First-principles data

Formula & Symmetry & Case & Functional & Remark & Result \\
\hline
monoclinic (P21/c) HfO2 with Mg on 3.12% of the cation sites and Ta on 6.25% of the cation sites & - & stress-free, one quasi-random Hf29Ta2MgO64 cell & HSE06 & - & ⟨ε^S⟩, static relative permittivity 17.5; smallest principal static relative permittivity, strain-clamped 14.7; intermediate principal static dielectric constant (strain-clamped) 18.1; highest principal static k value at fixed strain 19.8 \\
MgO & - & F-on-O substitution complexed with an Al-on-Mg substitution, charge 0, atom: F with 5 Mg at 1.81 to 2.36 Å, part of the defect & PBEsol ΔSCF on r²SCAN geometries & such values missed their lab check, which had only other elements & ΔEB(F 1s) relative to F_O (q = +1) -2.13 eV \\
otherwise adsorbate-free AlN(10-10) surface & - & reaction NH2* + H* → NH* + H2(g) (elimination from an adsorbed fragment; the group's H leaves with the other site's H) at two bonded surface atoms (Al-NH2 and N-H), surface supercell of 1.23 nm² & rev-vdW-DF2//r²SCAN+rVV10 & not checked against measurements; a structure isn't fully relaxed; other bonds change too; the path's product lies well above the lowest; the surface rearranged as it relaxed & energy barrier of the reverse surface reaction, from adsorbed products 0.82 eV \\
bilayer of a-SiO2 on top of a-InGaZnO4 & - & added O atom (bonded to 1 O at 1.46 Å and 1 In at 2.21 Å with an angle of 104°; 3.2 Å into the amorphous InGaZnO4 from the interface) at interstitial O (charge 0; 3.2 Å into the amorphous InGaZnO4 from the interface) in a stack & HSE06 & one small model of the interface; includes a wider rearrangement of the stack & q_IAO(O) in the ground state -0.50 e \\
Al3Ni2 & P-3m1, No. 164 & Li diffusion via vacancies, substitutional on the Al site, paired with an Al vacancy, chemical potentials limited by the elemental phases or spontaneous vacancy formation, competing compounds neglected & r2SCAN & this method missed its lab check; an upper bound; diffusion in real samples may be far faster & activation energy of diffusion with equilibrium vacancies, Ni-rich 2.98 eV; activation energy of diffusion with equilibrium vacancies, Al-rich 4.04 eV \\
bare monoclinic HfO2(-111) & - & surface Hf atom (bonded to 5 O, and to F of the adsorbate; 1.0 Å below the adsorbate-free surface's top heavy atom) beside the adsorbed product of the step WF5* → WF4* + F* (earlier: WF6 dissociates at its bond to F), coverage 0.76 per nm² & r²SCAN ΔSCF on r²SCAN+rVV10 geometries & its lab check passed, but had no case like this; the product may have lower forms; less sure for a transition metal in a compound & Hf 4f7/2 binding energy shift relative to the substrate peak 0.45 eV; Hf 4f7/2 initial-state shift vs. the substrate line 0.28 eV; final-state (screening) contribution to the Hf 4f7/2 binding energy shift from the substrate line 0.17 eV \\
amorphous multicomponent oxide with In, Ga and Zn cations in a mole ratio of 1:3:6 & - & Ga atom (neighbours O at 1.83, 1.87, 1.88 and 1.93 Å; nearest metal Ga at 2.93 Å; 4.08 Å from the defect) at an O vacancy holding one H (charge 0; as H on metal; the missing O was bonded to 1 Ga and 3 Zn; nearest metals Zn at 1.8 Å, Zn at 2.0 Å, Ga at 2.2 Å, Zn at 2.5 Å and Zn at 3.2 Å) & r2SCAN & not checked against measurements; a learned potential made the glass; this method's Ga and In couplings were 30 to 70% too small in two measured radicals; the isotropic part lacks core polarization; this form is never the stable one in HSE06 & ⁶⁹Ga Fermi-contact hyperfine constant 173 MHz; ⁶⁹Ga hyperfine tensor principal component with the smallest absolute value 164 MHz; principal value of A(⁶⁹Ga) with the second-largest magnitude 164 MHz; ⁶⁹Ga HFC tensor principal value of greatest magnitude 191 MHz \\
HCOOH(ads) on Rh(211) with an initial acetylacetonate coverage of 1.7 per nm² & - & 1.78 nm² cell, acac: acetylacetonate & RPBE//rev-vdW-DF2 & the same calculation in rev-vdW-DF2 missed its lab check on clean surfaces; the clean surface's cell may differ in width & E_ads − E_ads(clean surface), positive if weaker 0.20 eV \\